compound; system; functional; remark; result
AlCl₃ on the α-cristobalite SiO₂(101) facet with 4.9 NH₂ moieties per nm²; intact molecule, surface coverage 0.61 nm^-2; RPBE-D3//r²SCAN+rVV10; "not checked against measurements; counts from the monomer, though the vapour can be largely dimers; the surface is metastable, as it has a lower form"; adsorption energy (negative if bound) -2.15 eV
N,N'-diisopropylformamidine adsorbed on bare Cu(111); coverage 0.67 per nm², intact; rev-vdW-DF2; the same calculation in r2SCAN+rVV10 missed its lab check; adsorption energy (negative if bound) -1.28 eV
MoO3 adsorbed on Mo(111); -; rev-vdW-DF2; this method missed its lab check; "adsorption energy (negative if bound) -7.74 eV; formation energy (against Mo(s), H2O(g) and H2(g)) -4.69 eV"
CO₂ adsorbed on single-layer WSe₂ without a substrate; intact molecule, surface coverage 0.66 nm^-2; ωB97M-V//r²SCAN+rVV10; not checked against measurements; adsorption energy (negative if bound) -0.20 eV
CH₃ adsorbed on the bare (111) facet of Ir; intact molecule, surface coverage 0.98 nm^-2; vdW-DF2; the same calculation in r2SCAN+rVV10 missed its lab check; adsorption energy (negative if bound) -1.76 eV
Hf(NEtMe)4 adsorbed on β-Si3N4(0001) with 6.0 F and 6.0 NH per nm²; coverage 0.67 per nm², intact; RPBE-D3//r²SCAN+rVV10; not checked against measurements; adsorption energy (negative if bound) -0.72 eV
HBr adsorbed on the bare (0001) facet of Ti; intact molecule, surface coverage 0.84 nm^-2; r²SCAN+rVV10; "this method missed its lab check; the slab's magnetism is unchecked; the slab's magnetism is probably much exaggerated; at best metastable, as a reacted form is lower in r2SCAN+rVV10"; adsorption energy (negative if bound) -0.35 eV
HCHO(ads) on HfN(100) with Hf/N termination; -; r²SCAN+rVV10//rev-vdW-DF2; "the same calculation in rev-vdW-DF2 missed its lab check; the program warned about an electronic state"; "adsorption energy (negative if bound) -2.88 eV; formation energy (against CH4(g), H2O(g) and H2(g)) -0.27 eV"
Sn(NMe2)4 adsorbed on bare Si(100), with buckled dimers (p(2×2)); intact molecule, surface coverage 0.85 nm^-2; HSE06-D3//r²SCAN+rVV10; "the same calculation in r2SCAN+rVV10 missed its lab check; at best metastable, as a reacted form is lower in r2SCAN+rVV10"; adsorption energy (negative if bound) -2.14 eV
MoOCl₃* on Si-terminated t-MoSi₂(112); -; r²SCAN+rVV10//rev-vdW-DF2; "the same calculation in rev-vdW-DF2 missed its lab check; some starts fell apart, so it may be short-lived"; "adsorption energy (negative if bound) -3.37 eV; formation energy (against Mo(s), HCl(g), H2O(g) and H2(g)) -3.84 eV"
NbCl₅-adsorbed hydroxylated anatase TiO₂ (001) surface, 4.7 terminal OH groups/nm²; intact molecule, surface coverage 0.78 nm^-2; ωB97M-V//r²SCAN+rVV10; "not checked against measurements; the real surface's reconstruction is left out"; adsorption energy (negative if bound) -1.50 eV
HNMe2 adsorbed on fluorinated bixbyite In2O3(111), with 3.4 bridging F per nm²; intact molecule, surface coverage 0.56 nm^-2; ωB97M-V//r²SCAN+rVV10; not checked against measurements; adsorption energy (negative if bound) -1.60 eV